When La₃Pt₃Bi₄ (space group I4̄3d, cubic) is calculated with r2SCAN+rVV10, the E_form is -1.02 eV/atom. When Ca₃ZnO₄ (space group P6₃mc, hexagonal) is calculated with HSE06, the theoretical direct gap Eg^dir is 3.47 eV. When Cu4Be (space group C2/m) is calculated with r2SCAN, the E_form is -0.03 eV/atom. When CuZr8N8S5 (space group P2/m) is calculated with r2SCAN, the E_form is -1.79 eV/atom. When a neutral oxygen vacancy defect (VO) in BiBO₃ (space group P2₁/c, monoclinic) is calculated with r2SCAN, the ΔM_tot per vacancy is 0.00 μB. We ran r2SCAN on HgCdIn6Ge6Sb2O28 (space group R-3m) and found that its magnetic moment is 0.00 μ_B/atom. We ran r2SCAN+rVV10 on Zn₃OF₄ (space group P4̄m2, tetragonal) and found that its magnetic moment is 0.00 μ_B/atom. When LiBiO3 (space group Pccn) is calculated with HSE06, the theoretical direct gap Eg^dir is 1.70 eV, the theoretical SOC-corrected band gap is 1.74 eV, the mass density is 7.53 g/cm³ and the energy relative to the most stable decomposition products is 21 meV/atom. In the lab, it shows an optical gap of 1.7 eV (diffuse reflectance) and a band gap of 1.63 eV.